{"compound": "pyrochlore In₂Ge₂O₇", "experiment": "In2Ge2O7 (C2/m): band gap 4.43 eV", "method": "HSE06", "calculated band gap [eV]": 3.15}
{"compound": "CaInO₂", "space_group": "R3̄m", "method": "r2SCAN", "calculated band gap [eV]": 0.00}